GeO3Sn [R-3, No. 148]; r²SCAN; frequency of the strongest IR mode: 730 cm-1; absolute infrared intensity of the most intense band: 725 km/mol; summed IR intensity ΣI_IR: 3642 km/mol; largest ωLO among the polar modes: 882 cm-1
manganese thiochromite [C2/m, No. 12]; r2SCAN and PBEsol+U; frequency of the strongest IR mode: 315 cm-1; absolute infrared intensity of the most intense band: 605 km/mol; summed IR intensity ΣI_IR: 2584 km/mol; largest ωLO among the polar modes: 379 cm-1
AgPdZr2F11 [C2/m]; r2SCAN and HSE06; frequency of the strongest IR mode: 427 cm-1; absolute infrared intensity of the most intense band: 1520 km/mol; summed IR intensity ΣI_IR: 5714 km/mol; largest ωLO among the polar modes: 671 cm-1
CrV3O9 [C2/c]; r2SCAN+U and HSE06; frequency of the strongest IR mode: 814 cm-1; absolute infrared intensity of the most intense band: 4054 km/mol; summed IR intensity ΣI_IR: 20599 km/mol; largest ωLO among the polar modes: 1057 cm-1